Calculated properties

ScIn2GaN4 in C2/m was studied in optB86b-vdW, where its calculated E$_{g}$ equals 0.89 eV.
Pt$_{5}$W in P-62m, hexagonal (under an applied pressure of 1.5 GPa) was studied in DFT (PBEsol) (remark: without LO-TO splitting), where its highest optical phonon frequency at Γ equals 191 1/cm.
MgS$_{2}$Se$_{2}$Te$_{2}$Zn$_{5}$ in P1, triclinic was studied in r2SCAN meta-GGA, where its direction-averaged optical dielectric constant equals 6.214 and its static refractive index n(0) averaged over directions equals 2.493.
Within TASK, CaHfN$_{2}$ in I4$_{1}$/amd, tetragonal is found to have a calculated E$_{g}$ of 0.96 eV.
Ba2LaNbO6 in C2/m (+1% uniaxial strain along [010]) was studied in r2SCAN meta-GGA (remark: without LO-TO splitting), where its highest optical phonon frequency at Γ equals 761 1/cm.
Within DFT-LDA, Ir$_{2}$TaZr$_{5}$ in P-4m2, tetragonal is found to have a calculated E$_{g}$ of 0.00 eV.
Co7Al in Fm-3m (+1.5% uniaxial strain along [001], other dimensions held) was studied in PBEsol+SOC, where its net magnetization equals 1.28 μB per atom.
Within r2SCAN meta-GGA, As$_{2}$CaCr$_{2}$ in P-3m1, trigonal (remark: not the ground state) is found to have a volumetric mass density of 4.513 g/cc, a nearest-neighbor distance averaged over all atoms of 2.658 angstrom, an a of 4.252 angstrom, a unit-cell edge length c of 6.906 angstrom and an average of the 4 shortest interatomic distances from the Cr site of 2.560 angstrom.
Mg2Rh in C2/c was studied in DFT (PBEsol), where its density of electronic states g(E) within roughly 0.2 eV on either side of the Fermi level equals 0.452 states/eV per atom, its arithmetic mean of the Voigt and Reuss shear moduli equals 25.85 GPa, its Hill-averaged Young's modulus equals 70.66 GPa, its direction-averaged Drude plasma frequency equals 4.566 eV, its direction-averaged ρλ equals 13.39 10⁻¹⁶ Ω m² and its Poisson's ratio (Voigt–Reuss–Hill average) equals 0.367.
Within MACE-MPA-0 (machine-learned potential), ScPd4InGa2 in P4/mmm is found to have a min. optical phonon freq. at Γ (imag. as negative) of 47.48 1/cm.
Within HSE06+D3(BJ), CdHg5S4Se2 in P1 is found to have an average volume per atom of 23.5 Å³ per atom.
NiP$_{3}$Si$_{2}$ in Imm2, orthorhombic (ε = +3% along [100], all other strain components zero) was studied in DFT (PBEsol) (remark: doubtful), where its ΔE vs. the undeformed cell equals 8.223 meV per atom.
BaSr3Mg2AsP3 in Cm was studied in r2SCAN meta-GGA, where its electron effective mass m* equals 0.43 m0.
CoInSi in P2$_{1}$/m, monoclinic (biaxially strained by +2% in the (010) plane) was studied in DFT (PBEsol), where its min. optical phonon freq. at Γ (imag. as negative) equals 103.9 1/cm.
Within HSE06 hybrid DFT, Cd2Zn3O5 in Cm (-1.2% uniaxial strain along [100]) (remark: without LO-TO splitting) is found to have a highest optical phonon frequency at Γ of 557 1/cm.
Within HISS, CdO in Fm-3m (+1.2% biaxial strain in the (001) plane) is found to have a min. optical phonon freq. at Γ (imag. as negative) of 223.3 1/cm.
AlAs$_{2}$B in Pmm2, orthorhombic (biaxially strained by +1.5% in the (001) plane) was studied in SCAN+rVV10, where its average volume per atom equals 18.1 Å³ per atom.
RhPt3 in P4/mmm was studied in AM05, where its ΔH$_{f}$ equals -0.01 eV atom⁻¹.
As$_{8}$Ga$_{9}$N in P31m, trigonal was studied in HSE06 hybrid DFT, where its calculated E$_{g}$ equals 0.40 eV.
Within DFT (PBEsol), CuO$_{2}$Pd in R-3m, rhombohedral (remark: without LO-TO splitting) is found to have a highest optical phonon frequency at Γ of 597 1/cm.
Within DFT (PBEsol), TaNi2Al in Fm-3m (on the lattice of TaNi2Ga) is found to have a density of electronic states g(E) within roughly 0.2 eV on either side of the Fermi level of 0.574 states/eV per atom, a ⟨v$_{F}$⟩ of 3.524 10⁵ m/s and a largest atomic spin magnetic moment of 0.000 μ_B.
Ga5As4Sb in R3m was studied in DFT (PBEsol), where its average volume per atom equals 23.8 Å³ per atom.
Within evGW0@PBEsol, Cl$_{6}$CsMgRh in P312, trigonal is found to have a calculated direct gap E$_{g}$,dir of 4.501 eV.
Ge$_{2}$MgSe$_{2}$Te in Immm, orthorhombic was studied in DFT (PBEsol), where its ΔH$_{f}$ equals -0.46 eV atom⁻¹.
Within rMS-RPBEl, TiW₄NbC₆ in No. 187 (remark: doubtful: it includes the strain energy of another functional's geometry) is found to have a ΔH$_{f}$ of -0.15 eV atom⁻¹.
MoZn$_{4}$ in Im-3m, cubic was studied in HISS (remark: doubtful), where its incompressibility equals 50 GPa.
Within PET-MAD-S 1.6 (machine-learned potential), CGeSi$_{3}$ in R3m, rhombohedral (remark: without LO-TO splitting) is found to have a highest optical phonon frequency at Γ of 791 1/cm.
Within DD-RSH-CAM, silicon tetrabromide in I-42m, tetragonal is found to have a calculated E$_{g}$ of 7.61 eV.
S$_{2}$SeTeZn$_{4}$ in I-42m, tetragonal was studied in r2SCAN meta-GGA, where its min. optical phonon freq. at Γ (imag. as negative) equals 76.02 1/cm.
Within r²SCAN+D3(BJ), germanium monohydride in R-3m, rhombohedral (in the SiH lattice) is found to have a calculated direct gap E$_{g}$,dir of 2.008 eV.
Cd2Be2S3Se in R3m (-0.5% uniaxial strain along [1-100]) was studied in DFT (PBEsol), where its average volume per atom equals 19.8 Å³ per atom.
Within r²SCAN50, Sb2Se5 in Fdd2 is found to have a calculated direct gap E$_{g}$,dir of 4.277 eV.